Simulation summary

1. Ba₂FeGe₂O₇ (space group P-42₁m, tetragonal): r²SCAN+U Pugh's ratio B/G 2.47, longitudinal speed of sound 5.03 km s⁻¹, sound velocity vT (shear mode) 2.58 km s⁻¹, average sound velocity 2.89 km s⁻¹, T_Debye 337 K, theoretical minimum κL 0.87 W/m·K
2. Cr4GeAsN2 (space group P-6m2): r2SCAN net magnetic moment μ 0.00 μB per atom
3. Ba₂OsO₅(OH) (space group Cm, monoclinic): r2SCAN hydrogen 1s occupation number per atom 0.3, VBM-referenced center of mass of the occupied H 1s partial DOS -6.97 eV
4. NiV(BO₃)₂ (space group P-1, triclinic): HSE06 calculated lowest direct bandgap 2.86 eV
5. TaRu₂P (space group Cmcm, orthorhombic), 99Ru Mössbauer effect: r2SCAN isomer shift (IS) at the Ru site relative to Ru metal -0.21 mm/s, Ru Mössbauer quadrupole coupling constant e²qQ -0.29 mm/s, electric field gradient Vzz at Ru -3.80 ×10²¹ V/m², Ru-site field-gradient asymmetry parameter 0.26
6. ZrTiCu (space group I4mm, tetragonal): r2SCAN calculated energy band gap 0.00 eV
7. BiGeTe₃ (space group C2/m, monoclinic): r²SCAN+rVV10 CIELAB lightness 85, CIELAB a* -1, b* 1, CIELAB chroma C* 1
8. NiO₂ (space group P6₃/mmc, hexagonal): r²SCAN+U+rVV10 energy spacing of the two uppermost valence bands 0.13 eV